Computed values

YBiTe (P4/nmm) by r2SCAN+rVV10 => imaginary part of the interband dielectric function at 3 eV 14, imaginary part of the interband dielectric function at 5 eV 11
In4PtSr (Pmma) by DFT (r2SCAN) => imaginary part of the interband dielectric function at 3 eV 13, imaginary part of the interband dielectric function at 5 eV 5.0
Zn2Ag2Mg7 (Imm2) by DFT (r2SCAN) => imaginary part of the interband dielectric function at 3 eV 4.2, imaginary part of the interband dielectric function at 5 eV 1.1
InNi2Dy2 (Cmmm) by DFT (r2SCAN) => imaginary part of the interband dielectric function at 0.5 eV 64, imaginary part of the interband dielectric function at 0.75 eV 47, imaginary part of the interband dielectric function at 1 eV 28, imaginary part of the interband dielectric function at 1.25 eV 23, imaginary part of the interband dielectric function at 1.5 eV 23, imaginary part of the interband dielectric function at 2 eV 15
CuInZrTe2Se (Cmcm) by r2SCAN+rVV10 => imaginary part of the interband dielectric function at 0.5 eV 15, imaginary part of the interband dielectric function at 0.75 eV 16, imaginary part of the interband dielectric function at 1 eV 7.7, imaginary part of the interband dielectric function at 1.25 eV 5.9, imaginary part of the interband dielectric function at 1.5 eV 11, imaginary part of the interband dielectric function at 2 eV 19
Zn2EuP2 (P-3m1) by DFT (r2SCAN) => imaginary part of the interband dielectric function at 3 eV 9.7, imaginary part of the interband dielectric function at 5 eV 14
Zr2Si2SeS (P4mm) by DFT (r2SCAN) => imaginary part of the interband dielectric function at 0.5 eV 68, imaginary part of the interband dielectric function at 0.75 eV 16, imaginary part of the interband dielectric function at 1 eV 9.6, imaginary part of the interband dielectric function at 1.25 eV 14, imaginary part of the interband dielectric function at 1.5 eV 11, imaginary part of the interband dielectric function at 2 eV 12
Al4Au4Ba (I4/m) by DFT (r2SCAN) => imaginary part of the interband dielectric function at 0.5 eV 31, imaginary part of the interband dielectric function at 0.75 eV 35, imaginary part of the interband dielectric function at 1 eV 33, imaginary part of the interband dielectric function at 1.25 eV 30, imaginary part of the interband dielectric function at 1.5 eV 27, imaginary part of the interband dielectric function at 2 eV 29
MgCr2Ir3 (P4/mmm) by DFT (r2SCAN) => imaginary part of the interband dielectric function at 3 eV 23, imaginary part of the interband dielectric function at 5 eV 7.6
Zn2Ba2I (R-3m) by r2SCAN+rVV10 => imaginary part of the interband dielectric function at 0.5 eV 25, imaginary part of the interband dielectric function at 0.75 eV 26, imaginary part of the interband dielectric function at 1 eV 21, imaginary part of the interband dielectric function at 1.25 eV 12, imaginary part of the interband dielectric function at 1.5 eV 9.4, imaginary part of the interband dielectric function at 2 eV 6.8
Mo3BaTe3 (P6_3/m) by r2SCAN+rVV10 => imaginary part of the interband dielectric function at 3 eV 15, imaginary part of the interband dielectric function at 5 eV 13
In4Ni2CaSr (Amm2) by DFT (r2SCAN) => imaginary part of the interband dielectric function at 3 eV 14, imaginary part of the interband dielectric function at 5 eV 5.6
CaPd6Ag6 (Immm) by DFT (r2SCAN) => imaginary part of the interband dielectric function at 3 eV 10, imaginary part of the interband dielectric function at 5 eV 4.5
Sr3Ag4Zn4 (Immm) by DFT (r2SCAN) => imaginary part of the interband dielectric function at 0.5 eV 96, imaginary part of the interband dielectric function at 0.75 eV 58, imaginary part of the interband dielectric function at 1 eV 30, imaginary part of the interband dielectric function at 1.25 eV 20, imaginary part of the interband dielectric function at 1.5 eV 18, imaginary part of the interband dielectric function at 2 eV 8.3
ZnCoCaP (P4/nmm) by DFT (r2SCAN) => imaginary part of the interband dielectric function at 3 eV 5.0, imaginary part of the interband dielectric function at 5 eV 5.4
In4Au3Ca2 (Pnma) by DFT (r2SCAN) => imaginary part of the interband dielectric function at 3 eV 11, imaginary part of the interband dielectric function at 5 eV 4.5
Ba2IrCuGa6 (R-3m) by DFT (r2SCAN) => imaginary part of the interband dielectric function at 3 eV 13, imaginary part of the interband dielectric function at 5 eV 5.8
PdNiLa2Sb2 (P-6m2) by DFT (r2SCAN) => imaginary part of the interband dielectric function at 0.5 eV 1.1, imaginary part of the interband dielectric function at 0.75 eV 3.9, imaginary part of the interband dielectric function at 1 eV 28, imaginary part of the interband dielectric function at 1.25 eV 21, imaginary part of the interband dielectric function at 1.5 eV 24, imaginary part of the interband dielectric function at 2 eV 16
Co2La5B6 (R-3m) by DFT (r2SCAN) => imaginary part of the interband dielectric function at 3 eV 17, imaginary part of the interband dielectric function at 5 eV 7.5
BiZrMg14 (P-6m2) by DFT (r2SCAN) => imaginary part of the interband dielectric function at 3 eV 8.7, imaginary part of the interband dielectric function at 5 eV 1.7
Pd2Te (I4/mmm) by DFT (r2SCAN) => imaginary part of the interband dielectric function at 3 eV 7.6, imaginary part of the interband dielectric function at 5 eV 6.5
ZnPdIr2Sc4 (R-3m) by DFT (r2SCAN) => imaginary part of the interband dielectric function at 0.5 eV 75, imaginary part of the interband dielectric function at 0.75 eV 50, imaginary part of the interband dielectric function at 1 eV 38, imaginary part of the interband dielectric function at 1.25 eV 17, imaginary part of the interband dielectric function at 1.5 eV 11, imaginary part of the interband dielectric function at 2 eV 9.9
YPdGe3 (Cmmm) by DFT (r2SCAN) => imaginary part of the interband dielectric function at 3 eV 15, imaginary part of the interband dielectric function at 5 eV 7.7
CuNiNb (Imm2) by DFT (r2SCAN) => imaginary part of the interband dielectric function at 3 eV 21, imaginary part of the interband dielectric function at 5 eV 10